tetragonal Al3 Ir1 [P42/mnm]
functional: DFT-r2SCAN
ω_p: 0.78 eV
root mean square (RMS) electron velocity on the Fermi surface: 2.64 ×10⁵ m/s
product of electrical resistivity ρ and carrier mean free path λ: 231 ×10⁻¹⁶ Ω m²
lowest plasma frequency ω_p: 0.70 eV
maximum Drude plasma frequency: 0.91 eV
resistivity scaling figure of merit ρλ for the best axis: 173 ×10⁻¹⁶ Ω m²

orthorhombic Hf1 In2 Sc5 [Pbam]
functional: DFT-r2SCAN
ω_p: 2.50 eV
root mean square (RMS) electron velocity on the Fermi surface: 2.82 ×10⁵ m/s
product of electrical resistivity ρ and carrier mean free path λ: 24.6 ×10⁻¹⁶ Ω m²
lowest plasma frequency ω_p: 2.31 eV
maximum Drude plasma frequency: 2.68 eV
resistivity scaling figure of merit ρλ for the best axis: 21.3 ×10⁻¹⁶ Ω m²

orthorhombic N2 Si5 Sr6 [Pmmn]
functional: DFT-r2SCAN
ω_p: 1.87 eV
root mean square (RMS) electron velocity on the Fermi surface: 5.03 ×10⁵ m/s
product of electrical resistivity ρ and carrier mean free path λ: 73.4 ×10⁻¹⁶ Ω m²
lowest plasma frequency ω_p: 0.43 eV
maximum Drude plasma frequency: 3.13 eV
resistivity scaling figure of merit ρλ for the best axis: 27.0 ×10⁻¹⁶ Ω m²

orthorhombic C2 Co1 Y1 [Amm2]
functional: DFT-r2SCAN
ω_p: 2.15 eV
root mean square (RMS) electron velocity on the Fermi surface: 2.48 ×10⁵ m/s
product of electrical resistivity ρ and carrier mean free path λ: 28.5 ×10⁻¹⁶ Ω m²
lowest plasma frequency ω_p: 1.96 eV
maximum Drude plasma frequency: 2.35 eV
resistivity scaling figure of merit ρλ for the best axis: 21.7 ×10⁻¹⁶ Ω m²

triclinic Eu4 Mg1 O12 Ti3 [P-1]
functional: DFT-r2SCAN
ω_p: 0.41 eV
root mean square (RMS) electron velocity on the Fermi surface: 0.23 ×10⁵ m/s
product of electrical resistivity ρ and carrier mean free path λ: 72.0 ×10⁻¹⁶ Ω m²
lowest plasma frequency ω_p: 0.25 eV
maximum Drude plasma frequency: 0.54 eV
resistivity scaling figure of merit ρλ for the best axis: 42.7 ×10⁻¹⁶ Ω m²

La3Pd6Sn5 [Pmmn]
functional: DFT-r2SCAN
ω_p: 3.08 eV
root mean square (RMS) electron velocity on the Fermi surface: 4.12 ×10⁵ m/s
product of electrical resistivity ρ and carrier mean free path λ: 22.6 ×10⁻¹⁶ Ω m²
lowest plasma frequency ω_p: 2.03 eV
maximum Drude plasma frequency: 4.10 eV
resistivity scaling figure of merit ρλ for the best axis: 12.3 ×10⁻¹⁶ Ω m²

monoclinic Pt1 Sn2 [P21/c]
functional: DFT-r2SCAN
ω_p: 4.89 eV
root mean square (RMS) electron velocity on the Fermi surface: 6.99 ×10⁵ m/s
product of electrical resistivity ρ and carrier mean free path λ: 15.8 ×10⁻¹⁶ Ω m²
lowest plasma frequency ω_p: 3.99 eV
maximum Drude plasma frequency: 5.67 eV
resistivity scaling figure of merit ρλ for the best axis: 12.5 ×10⁻¹⁶ Ω m²

monoclinic Au1 Mg1 Rh1 [Cm]
functional: DFT-r2SCAN
ω_p: 4.69 eV
root mean square (RMS) electron velocity on the Fermi surface: 5.00 ×10⁵ m/s
product of electrical resistivity ρ and carrier mean free path λ: 11.9 ×10⁻¹⁶ Ω m²
lowest plasma frequency ω_p: 4.27 eV
maximum Drude plasma frequency: 5.29 eV
resistivity scaling figure of merit ρλ for the best axis: 9.66 ×10⁻¹⁶ Ω m²

tetragonal As2 Cr2 Eu1 [I4/mmm]
functional: DFT-r2SCAN
ω_p: 2.77 eV
root mean square (RMS) electron velocity on the Fermi surface: 2.93 ×10⁵ m/s
product of electrical resistivity ρ and carrier mean free path λ: 19.8 ×10⁻¹⁶ Ω m²
lowest plasma frequency ω_p: 1.99 eV
maximum Drude plasma frequency: 3.09 eV
resistivity scaling figure of merit ρλ for the best axis: 15.9 ×10⁻¹⁶ Ω m²

Y2AgZn5 [Cmcm]
functional: DFT-r2SCAN
ω_p: 3.76 eV
root mean square (RMS) electron velocity on the Fermi surface: 4.55 ×10⁵ m/s
product of electrical resistivity ρ and carrier mean free path λ: 17.0 ×10⁻¹⁶ Ω m²
lowest plasma frequency ω_p: 2.54 eV
maximum Drude plasma frequency: 4.75 eV
resistivity scaling figure of merit ρλ for the best axis: 11.0 ×10⁻¹⁶ Ω m²

RhIr2Ga3 [P4/mmm]
functional: DFT-r2SCAN
ω_p: 4.73 eV
root mean square (RMS) electron velocity on the Fermi surface: 6.56 ×10⁵ m/s
product of electrical resistivity ρ and carrier mean free path λ: 17.5 ×10⁻¹⁶ Ω m²
lowest plasma frequency ω_p: 4.46 eV
maximum Drude plasma frequency: 4.85 eV
resistivity scaling figure of merit ρλ for the best axis: 16.2 ×10⁻¹⁶ Ω m²

cubic Ir7 Si6 Ti4 [Im-3m]
functional: DFT-r2SCAN
ω_p: 2.07 eV
root mean square (RMS) electron velocity on the Fermi surface: 2.94 ×10⁵ m/s
product of electrical resistivity ρ and carrier mean free path λ: 34.0 ×10⁻¹⁶ Ω m²

tetragonal ordered Sr0.5Ca0.5Pd [P4/mmm]
functional: DFT-r2SCAN
ω_p: 3.58 eV
root mean square (RMS) electron velocity on the Fermi surface: 5.57 ×10⁵ m/s
product of electrical resistivity ρ and carrier mean free path λ: 24.8 ×10⁻¹⁶ Ω m²
lowest plasma frequency ω_p: 3.39 eV
maximum Drude plasma frequency: 3.92 eV
resistivity scaling figure of merit ρλ for the best axis: 22.2 ×10⁻¹⁶ Ω m²

Mg2CuZn2 [Cmc21]
functional: DFT-r2SCAN
ω_p: 5.71 eV
root mean square (RMS) electron velocity on the Fermi surface: 9.29 ×10⁵ m/s
product of electrical resistivity ρ and carrier mean free path λ: 15.2 ×10⁻¹⁶ Ω m²
lowest plasma frequency ω_p: 3.82 eV
maximum Drude plasma frequency: 7.36 eV
resistivity scaling figure of merit ρλ for the best axis: 9.71 ×10⁻¹⁶ Ω m²

rhombohedral Ni1 Te6 Ti3 [R-3]
functional: DFT-r2SCAN
ω_p: 1.99 eV
root mean square (RMS) electron velocity on the Fermi surface: 2.94 ×10⁵ m/s
product of electrical resistivity ρ and carrier mean free path λ: 41.2 ×10⁻¹⁶ Ω m²
lowest plasma frequency ω_p: 1.70 eV
maximum Drude plasma frequency: 2.12 eV
resistivity scaling figure of merit ρλ for the best axis: 37.2 ×10⁻¹⁶ Ω m²

orthorhombic Al5 Cu5 Y2 [Pmmm]
functional: DFT-r2SCAN
ω_p: 4.82 eV
root mean square (RMS) electron velocity on the Fermi surface: 7.11 ×10⁵ m/s
product of electrical resistivity ρ and carrier mean free path λ: 15.6 ×10⁻¹⁶ Ω m²
lowest plasma frequency ω_p: 4.62 eV
maximum Drude plasma frequency: 5.15 eV
resistivity scaling figure of merit ρλ for the best axis: 14.4 ×10⁻¹⁶ Ω m²

tetragonal Al1 Cu1 [P4/mmm]
functional: DFT-r2SCAN
ω_p: 7.41 eV
root mean square (RMS) electron velocity on the Fermi surface: 9.96 ×10⁵ m/s
product of electrical resistivity ρ and carrier mean free path λ: 9.72 ×10⁻¹⁶ Ω m²
lowest plasma frequency ω_p: 6.98 eV
maximum Drude plasma frequency: 8.20 eV
resistivity scaling figure of merit ρλ for the best axis: 8.13 ×10⁻¹⁶ Ω m²

hexagonal As4 La1 Pd6 [P-6m2]
functional: DFT-r2SCAN
ω_p: 3.32 eV
root mean square (RMS) electron velocity on the Fermi surface: 3.93 ×10⁵ m/s
product of electrical resistivity ρ and carrier mean free path λ: 19.0 ×10⁻¹⁶ Ω m²
lowest plasma frequency ω_p: 2.84 eV
maximum Drude plasma frequency: 4.12 eV
resistivity scaling figure of merit ρλ for the best axis: 13.4 ×10⁻¹⁶ Ω m²

trigonal La1 Mg1 Ni2 Zn2 [P-3m1]
functional: DFT-r2SCAN
ω_p: 4.02 eV
root mean square (RMS) electron velocity on the Fermi surface: 5.15 ×10⁵ m/s
product of electrical resistivity ρ and carrier mean free path λ: 16.6 ×10⁻¹⁶ Ω m²
lowest plasma frequency ω_p: 2.92 eV
maximum Drude plasma frequency: 4.47 eV
resistivity scaling figure of merit ρλ for the best axis: 13.6 ×10⁻¹⁶ Ω m²

cubic ordered Sr0.75Ca0.25 [Pm-3m]
functional: DFT-r2SCAN
ω_p: 3.18 eV
root mean square (RMS) electron velocity on the Fermi surface: 5.20 ×10⁵ m/s
product of electrical resistivity ρ and carrier mean free path λ: 26.9 ×10⁻¹⁶ Ω m²
current spin polarization: 5 %

rhombohedral P1 S3 Te4 Y8 [R-3m]
functional: r2SCAN+rVV10
ω_p: 2.89 eV
root mean square (RMS) electron velocity on the Fermi surface: 5.57 ×10⁵ m/s
product of electrical resistivity ρ and carrier mean free path λ: 35.6 ×10⁻¹⁶ Ω m²
lowest plasma frequency ω_p: 1.70 eV
maximum Drude plasma frequency: 3.33 eV
resistivity scaling figure of merit ρλ for the best axis: 27.4 ×10⁻¹⁶ Ω m²

La6Ru2Sn [C2/m]
functional: DFT-r2SCAN
ω_p: 2.66 eV
root mean square (RMS) electron velocity on the Fermi surface: 3.20 ×10⁵ m/s
product of electrical resistivity ρ and carrier mean free path λ: 23.7 ×10⁻¹⁶ Ω m²
lowest plasma frequency ω_p: 2.32 eV
maximum Drude plasma frequency: 2.96 eV
resistivity scaling figure of merit ρλ for the best axis: 19.8 ×10⁻¹⁶ Ω m²

orthorhombic Ir6 Mg5 Si1 [Immm]
functional: DFT-r2SCAN
ω_p: 6.03 eV
root mean square (RMS) electron velocity on the Fermi surface: 7.26 ×10⁵ m/s
product of electrical resistivity ρ and carrier mean free path λ: 10.9 ×10⁻¹⁶ Ω m²
lowest plasma frequency ω_p: 5.84 eV
maximum Drude plasma frequency: 6.17 eV
resistivity scaling figure of merit ρλ for the best axis: 10.4 ×10⁻¹⁶ Ω m²

tetragonal Au1 Rh1 Ta1 Ti1 [P4mm]
functional: DFT-r2SCAN
ω_p: 3.49 eV
root mean square (RMS) electron velocity on the Fermi surface: 3.96 ×10⁵ m/s
product of electrical resistivity ρ and carrier mean free path λ: 16.8 ×10⁻¹⁶ Ω m²
lowest plasma frequency ω_p: 2.21 eV
maximum Drude plasma frequency: 3.98 eV
resistivity scaling figure of merit ρλ for the best axis: 12.9 ×10⁻¹⁶ Ω m²